First-principles data

Calculations on a neutral Cu vacancy in TaNb4Cu4Si4 (I4/m) (26-atom cell) with r2SCAN yield a mean outward NN displacement Δr around the defect of -0.029 Å and a maximum atomic displacement in the host lattice of 0.136 Å.
With HISS, we obtain for a (010)-oriented surface of InAuAs2 (C2/m) (d_slab = 7.4 Å) (remark: doubtful: it includes the strain energy of another functional's geometry) a γ_surf of 0.76 J/m^2.
With r2SCAN, we obtain for a neutral Ag vacancy in AgCu4In (F-43m) (24-atom cell) a mean outward NN displacement Δr around the defect of -0.021 Å and a maximum atomic displacement in the host lattice of 0.140 Å.
Calculations on ordered Sc1.5In0.5TiZnN (Fmmm) with LDA (remark: doubtful: it includes the strain energy of another functional's geometry) yield a formation enthalpy of -0.93 eV per atom.
Calculations on a (111)-oriented surface of RhNi3 (Pm-3m) (d_slab = 8.2 Å) with HSE06 (remark: doubtful) yield a work function Φ of 4.25 eV.
Calculations on the (10-10) surface of Co2Ag (P-3m1) (9.1 Å film) with HSE06 (remark: doubtful: the cells may be in different spin or electronic states, so their differences needn't come from the stated change) yield a DOS near EF (about ±0.2 eV) of 0.326 states/eV per atom, a degree of spin polarisation around EF of -24.07 % and a maximum local spin moment of 2.148 μ_B.
Calculations on the (100) surface of Ni5Ga2Sb (I4/mmm) (5.6 Å film) with HSE06 yield a work function Φ of 4.58 eV.
With LDA, we obtain for a (11-20)-oriented surface of Ba2SnTe3 (P-3m1) (d_slab = 7.1 Å) an ionization energy of 3.59 eV.
Calculations on a (001)-oriented surface of BaCu2Se2 (Pnma) (d_slab = 16.0 Å) with HSE06 yield an ionization energy of 3.44 eV.
With PBEsol, we obtain for the Mo_Ti defect in LaTiAlGe2 (I-4m2) (substituted fraction x = 1/5) an energy of substitution of 1.21 eV.
With PBEsol, we obtain for V2AlN (R-3m) a DOS near EF (about ±0.2 eV) of 1.009 states/eV per atom, a Fermi velocity averaged over the Fermi surface of 2.634 10⁵ m/s, a GH of 52.66 GPa, a Young's modulus (Voigt–Reuss–Hill average) of 144.1 GPa, an elastic constant C11 of 330.1 GPa and an elastic constant C12 of 83.59 GPa.
With rVV10, we obtain for a sheet of In2Ga6Se7S (Cm) (2 layers) (remark: doubtful) an electron affinity χ of 4.64 eV.
Calculations on a (100)-oriented surface of Nb2W2Mo3 (C2/m) (d_slab = 5.0 Å) with r2SCAN yield a γ_surf of 3.26 J/m^2.
With BLYP, we obtain for a (10-10) film of Mn2Ge (about 14 Å thick, with Ti for the outermost Mn) a work function Φ of 3.28 eV.
Calculations on the N_S defect (site 1 of 2) in YCuS2 (P2_12_12_1) (substituted fraction x = 1/16) with DSH yield a calculated ε(lowest unoccupied) − ε(highest occupied) of 1.916 eV, a net μ_spin per cell of 1 μ_B and a maximum local spin moment of 0.800 μ_B.
Calculations on Sr2Ag (Pnma) with vdW-DF3-opt1 (remark: doubtful: it includes the strain energy of another functional's geometry) yield a formation enthalpy of -0.22 eV per atom.
With r2SCAN, we obtain for a (100)-oriented surface of Ca2ZrO4 (Pbam) (d_slab = 8.5 Å) an electron affinity χ of 3.00 eV.
Calculations on Ba2Mg2Ga (C2/c) with HSE06 yield a DOS near EF (about ±0.2 eV) of 0.502 states/eV per atom.
With HSE06, we obtain for a (110)-oriented surface of TiMoSn (I4/mmm) (d_slab = 8.9 Å) a calculated E_gap of 0.00 eV.
Calculations on the Pd_Ru defect (site 1 of 4) in Ru4Rh3Co5 (P3m1) (25% Pd doping) with r2SCAN yield an a-axis lattice constant of 2.650 Å, a lattice constant c of 25.17 Å, an average distance from the impurity site to the 12 nearest atoms of 2.678 Å and a volumetric strain based on volume per atom of 1.002 %.
Calculations on a (11-20)-oriented surface of CsHgTlCl6 (P312) (d_slab = 3.4 Å) with N12-SX yield a calculated smallest direct gap of 4.328 eV.
Calculations on Ta2WVS8 (P3m1) with rVV10 yield a DOS near EF (about ±0.4 eV) of 0.447 states/eV per atom, a degree of spin polarisation around EF of -11.09 % and a maximum local spin moment of 0.860 μ_B.
Calculations on a (001) surface slab of SrZn (≈12 Å thick, Zn → Si substitution at the outermost Zn sites) with HSE06 (remark: doubtful: the cells may differ in a second way, such as a distortion that only some of them made, so their differences needn't come from the stated change) yield a work function Φ of 2.33 eV.
With MACE-MPA-0 (machine-learned potential), we obtain for the neutral V_Te defect (site 2 of 2) in SrAl2Te4 (Cccm) (28-atom supercell, referenced to the pure elements) a formation energy E_f of 2.85 eV.
Calculations on a (010)-oriented surface of MgY2F8 (C2/m) (d_slab = 10.5 Å) with HSE06 yield a mean nearest-neighbour distance of 2.063 Å, a film thickness measured between the outermost atomic centers of 9.641 Å and a separation of the closest pair of atoms of 1.892 Å.
With r2SCAN, we obtain for a freestanding sheet of InGeTe3 (P-31m) (1 monolayer) (remark: doubtful) a hole eff. mass (directional harmonic avg.) of 0.276 m_0.
With TM, we obtain for SrAu2AgAl2 (P-3m1) a DOS near EF (about ±0.2 eV) of 0.365 states/eV per atom.
Calculations on the Ca_Nb defect in D022 niobium trialuminide (I4/mmm) (substituted fraction x = 1/9) with r2SCAN yield an energy of substitution of 2.72 eV.
Calculations on the As_O defect (site 3 of 8) in BaHf2O5 (C2/m) (substituted fraction x = 1/30) with HISS yield a calculated widest DOS gap near the Fermi level EF of 2.495 eV, a calculated ε(lowest unoccupied) − ε(highest occupied) of 2.495 eV, a net μ_spin per cell of 1 μ_B and a maximum local spin moment of 0.443 μ_B.
Calculations on a (001)-oriented surface of VB3 (C2/m) (d_slab = 11.0 Å) with r2SCAN+rVV10 yield a work function Φ of 4.47 eV.
With SevenNet-0 (machine-learned potential), we obtain for Pt8In (I4/mmm) an atomic volume of 16.2 Å3/atom.
Calculations on the Cu_Al defect in α-aluminum(III) oxide (substituted fraction x = 1/16) with M05-2X yield a calculated ε(lowest unoccupied) − ε(highest occupied) of 6.637 eV, a net μ_spin per cell of 2 μ_B and a maximum local spin moment of 1.182 μ_B.